Simulation summary

| compound | space group | system | functional | remark | conduction band minimum below the vacuum level [eV] |
|---|---|---|---|---|---|
| MnS₂ | - | atomically thin sheet | r2SCAN | - | 5.40 |
| SrTlO₂Br | P2₁/m | (010) slab, slab thickness = 4.4 Å | PBEsol | - | 3.36 |
| CuClI | P1̄ | (100) slab, slab thickness = 8.1 Å | PBEsol | - | 6.03 |
| CdZn₂Se₃ | P31m | (101̄0) slab, slab thickness = 12.2 Å | PBEsol | - | 4.11 |
| GaAl₂N₃ | Cc | (010) slab, slab thickness = 14.1 Å | r2SCAN | - | 3.00 |
| Cs3Rb2CuSb2 | R-3m | (11-20) surface, 12.5 Å film | LDA | - | 2.22 |
| Sc2S3 | Fddd | (010) surface, 10.3 Å film | HSE06 | - | 4.01 |
| SrHgO2 | - | (11-20) film, about 12 Å thick, with Zn for the outermost Hg | r2SCAN | - | 1.90 |
| NiO₂ | P6₃mc | atomically thin sheet, 1L | optPBE-vdW | - | 7.21 |
| BaCuSF | - | (100) slab, around 8 angstroms thick, outermost fluorine swapped out for chlorine | r2SCAN | - | 2.73 |
| orthorhombic perovskite ScCrO₃ | - | (001) slab, slab thickness = 5.0 Å | PBEsol | not the ground state | 3.79 |
| CsKPdH4 | I-4m2 | (100) surface, 15.2 Å film | SCAN+rVV10 | - | 1.82 |